First-principles data

Calculations on tetragonal La2AgCu (space group P4/mmm) with PBEsol yield a mean density of states in a window of roughly ±0.2 eV centred on E_F of 0.996 states/eV per atom, an average Fermi velocity of 3.747 10⁵ m/s, a modulus of rigidity (Hill average) of 16.90 GPa, an E_Hill of 46.16 GPa, a second-order elastic constant C11 of 76.51 GPa and a second-order elastic constant C12 of 53.69 GPa. Calculations on substitutional Zr on the Pt site (ZrPt) in half-Heusler TiPtGe (space group F-43m) (1 in 8) with PBEsol yield a ΔE_sub of 5.72 eV. With HSE06, we obtain for the (010) surface of Zr3CoBi (space group P21/m) (7.9 Å film) a computed energy gap of 0.00 eV. With HSE06, we obtain for the (001) surface of RhPt2 (space group I41/amd) (11.6 Å film) a computed energy gap of 0.00 eV. With GAM, we obtain for the (010) surface of Sr3Cu2O5 (space group Immm) (7.8 Å film) an E_vac − E_CBM of 3.68 eV. Calculations on the (010) surface of monoclinic YO2 (space group C2/m) (3.7 Å film) with vdW-DF2 yield an E_vac − E_CBM of 2.63 eV. Calculations on a neutral C monovacancy (VC) in rhombohedral Zr3C2 (space group R-3m) (35-atom cell, C-rich) with rev-vdW-DF2 (remark: doubtful: it includes the strain energy of another functional's geometry) yield an energy of formation of 2.63 eV. Calculations on the (100) surface of tetragonal CaPt2GaSi (space group P4/nmm) (8.3 Å film) with rev-vdW-DF2 yield a work function of 4.05 eV. Calculations on the (110) surface of cubic Y2CuGa (space group Fm-3m) (4.9 Å film) with r2SCAN+SOC yield a mean density of states in a window of roughly ±0.2 eV centred on E_F of 0.825 states/eV per atom. Calculations on the (001) surface of tetragonal RhCo4 (space group I4/mmm) (8.7 Å film) with BEEF-vdW (remark: doubtful: it includes the strain energy of another functional's geometry) yield a specific surface energy of 2.42 J m⁻². With r2SCAN, we obtain for a neutral Co antisite on the Ge site (CoGe) in tetragonal Ba2CoGe2O7 (space group P-42_1m) (24-atom cell) a computed largest spacing between adjacent energy levels near the Fermi level of 0.614 eV and a computed energy gap between occupied and unoccupied states of 0.496 eV. Calculations on a neutral S-on-Hf antisite (site 1 of 2) in Hf2TaS3Se3 (space group P3m1) (36-atom cell, from the pure elements) with PET-OMat-S (machine-learned potential) (remark: doubtful: it includes the strain energy of another functional's geometry) yield an energy of formation of 5.73 eV. Calculations on a neutral Ge antisite on the Hf site (GeHf) (site 2 of 2) in monoclinic Hf3GeO8 (space group P2/m) (24-atom cell, from the pure elements) with LAK (remark: doubtful: it includes the strain energy of another functional's geometry) yield an energy of formation of 6.78 eV. Calculations on a neutral Nb monovacancy (VNb) in tetragonal YNb2Pd9 (space group P4/mmm) (24-atom cell) with HISS yield a mean density of states in a window of roughly ±0.4 eV centred on E_F of 0.179 states/eV per atom. With PET-OMat-S (machine-learned potential), we obtain for substitutional Ge on the Te site (GeTe) in 1T-platinum ditelluride (1 in 18) a ΔE_sub of 0.39 eV. With PET-OMat-S (machine-learned potential), we obtain for a neutral La monovacancy (VLa) in tetragonal LaN2 (space group I4/mmm) (24-atom cell, La-rich) an energy of formation of 4.42 eV.